DFT results

compound & system & functional & remark & result \\
\hline
reduced-density amorphous InGaZnO$_{4}$ (ρ = 4.75 g cm⁻³) & Zn atom (bonded to 4 O at 1.94 to 2.11 Å), defect-free, quenched sample 6 & HSE06 on r2SCAN geometries & such values missed their lab check; a learned potential made the glass; the sign means little, as η is near 1 & zinc-67 quadrupolar coupling C_Q -22.4 MHz \\
amorphous 1:1:4 indium-gallium-zinc oxide & Zn atom (bonded to 4 O and 1 H; to 5 O without the defect; 1.86 Å from the defect) at an O vacancy holding one H (charge +1; as H on metal; the missing O was bonded to 1 In and 3 Zn; nearest metals Zn at 1.9 Å, Zn at 1.9 Å, Zn at 1.9 Å, In at 2.4 Å and Zn at 3.4 Å) & LAK on r2SCAN geometries & such values missed their lab check; a learned potential made the glass & zinc-67 quadrupolar coupling C_Q 10.7 MHz \\
amorphous 1:3:2 indium-gallium-zinc oxide & Zn atom (bonded to 4 O at 1.95 to 2.02 Å), defect-free, quenched sample 5 & LAK on r2SCAN geometries & such values missed their lab check; a learned potential made the glass & zinc-67 quadrupolar coupling C_Q 25.0 MHz \\
amorphous 2:2:1 indium-gallium-zinc oxide & Zn atom (bonded to 5 O at 1.97 to 2.30 Å), defect-free, quenched sample 4 & r2SCAN with semicore states & such values missed their lab check; a learned potential made the glass & zinc-67 quadrupolar coupling C_Q 18.7 MHz \\
amorphous 3:1:2 indium-gallium-zinc oxide & Zn atom (bonded to 4 O; 2.18 Å from the defect) at interstitial H (charge +1; as a hydroxyl; nearest metals Zn at 2.2 Å, Ga at 2.5 Å, In at 2.6 Å, In at 2.9 Å and In at 2.9 Å) & LAK on r2SCAN geometries & such values missed their lab check; a learned potential made the glass & zinc-67 quadrupolar coupling C_Q -17.2 MHz \\
amorphous In-Ga-Zn oxide (In:Ga:Zn = 2:1:3) & Zn atom (bonded to 5 O; to 6 O without the defect; 2.62 Å from the defect) at an O vacancy (charge 0; the missing O was bonded to 1 In, 1 Ga and 2 Zn; nearest metals Ga at 1.7 Å, In at 1.9 Å, Zn at 2.0 Å, Zn at 2.6 Å and Ga at 2.8 Å) & LAK on r2SCAN geometries & such values missed their lab check; a learned potential made the glass; it may ionize in a larger cell & zinc-67 quadrupolar coupling C_Q 20.8 MHz \\
amorphous 1:1:2 indium-gallium-zinc oxide & Zn atom (bonded to 3 O; to 4 O without the defect; 1.60 Å from the defect) at an O vacancy holding one H (charge -1; as H on metal; the missing O was bonded to 2 In and 2 Zn; nearest metals Zn at 1.6 Å, In at 1.9 Å, Zn at 2.3 Å, In at 2.8 Å and Zn at 3.5 Å) & HSE06 on r2SCAN geometries & such values missed their lab check; a learned potential made the glass; metals trap two of the electrons, and in HSE06 such forms are almost never as stable as charge +1 & zinc-67 quadrupolar coupling C_Q -14.2 MHz \\
amorphous 4:2:3 indium-gallium-zinc oxide & Zn atom (bonded to 4 O; 3.03 Å from the defect) at interstitial H (charge -1; as H on metal; nearest metals In at 2.0 Å, In at 2.0 Å, In at 2.3 Å, Zn at 3.0 Å and Zn at 3.0 Å) & LAK on r2SCAN geometries & such values missed their lab check; a learned potential made the glass; usually not the lowest form at this charge; includes a lasting rearrangement of the glass & zinc-67 quadrupolar coupling C_Q 27.4 MHz \\
amorphous 1:3:6 indium-gallium-zinc oxide & Zn atom (bonded to 4 O; 3.37 Å from the defect) at interstitial H (charge -1; as H on metal; nearest metals Ga at 1.6 Å, Zn at 1.9 Å, Zn at 2.6 Å, Ga at 2.7 Å and Ga at 3.1 Å) & r²SCAN & such values missed their lab check; a learned potential made the glass; usually not the lowest form at this charge & zinc-67 quadrupolar coupling C_Q 35.8 MHz; quadrupolar asymmetry parameter η$_{Q}$ 0.17 \\
a-In-Zn-O (cation ratio In:Zn = 1:3) & Zn atom (bonded to 4 O; 3.67 Å from the defect) at interstitial H (charge -1; as H on metal; nearest metals Zn at 1.7 Å, In at 1.9 Å, Zn at 2.6 Å, Zn at 2.8 Å and Zn at 3.2 Å) & r²SCAN & such values missed their lab check; a learned potential made the glass; usually not the lowest form at this charge & zinc-67 quadrupolar coupling C_Q -20.9 MHz; quadrupolar asymmetry parameter η$_{Q}$ 0.72 \\
amorphous In-Zn oxide (In:Zn = 1:1) & Zn atom (bonded to 5 O; 2.74 Å from the defect) at interstitial H (charge -1; as H on metal; nearest metals In at 1.8 Å, Zn at 2.3 Å, Zn at 2.6 Å, Zn at 2.7 Å and In at 3.2 Å) & HSE06 on r2SCAN geometries & such values missed their lab check; a learned potential made the glass; usually not the lowest form at this charge & zinc-67 quadrupolar coupling C_Q 21.4 MHz \\
amorphous Ga-Zn oxide (Ga:Zn = 1:2) & Zn atom (bonded to 4 O at 1.92 to 2.00 Å), defect-free, quenched sample 2 & LAK on r2SCAN geometries & such values missed their lab check; a learned potential made the glass & zinc-67 quadrupolar coupling C_Q 17.1 MHz \\
amorphous 5:1:3 indium-gallium-zinc oxide & Zn atom (bonded to 4 O at 1.91 to 2.07 Å), defect-free, quenched sample 1 & HSE06 on r2SCAN geometries & such values missed their lab check; a learned potential made the glass & zinc-67 quadrupolar coupling C_Q -24.2 MHz \\
amorphous Ga-Zn oxide (Ga:Zn = 1:5) & Zn atom (bonded to 4 O; 3.36 Å from the defect) at interstitial H (charge -1; as H on metal; nearest metals Zn at 1.6 Å, Zn at 1.8 Å, Zn at 1.9 Å, Zn at 3.3 Å and Zn at 3.4 Å) & HSE06 on r2SCAN geometries & such values missed their lab check; a learned potential made the glass; usually not the lowest form at this charge & zinc-67 quadrupolar coupling C_Q -7.7 MHz \\
a-In-Zn-O (cation ratio In:Zn = 1:2) & Zn atom (bonded to 4 O at 1.95 to 2.13 Å), defect-free, quenched sample 1 & r²SCAN & such values missed their lab check; a learned potential made the glass & zinc-67 quadrupolar coupling C_Q 22.7 MHz; quadrupolar asymmetry parameter η$_{Q}$ 0.77 \\
a-In-Zn-O (cation ratio In:Zn = 1:5) & Zn atom (with a share of the trapped electrons; neighbours O at 1.97, 1.99 and 2.00 Å; nearest metal Zn at 2.61 Å; 2.11 Å from the defect) at an O vacancy (charge 0; the missing O was bonded to 4 Zn; nearest metals Zn at 1.4 Å, Zn at 1.7 Å, Zn at 2.1 Å, Zn at 2.5 Å and Zn at 3.6 Å) & r²SCAN & such values missed their lab check; a learned potential made the glass & zinc-67 quadrupolar coupling C_Q 9.3 MHz; quadrupolar asymmetry parameter η$_{Q}$ 0.65 \\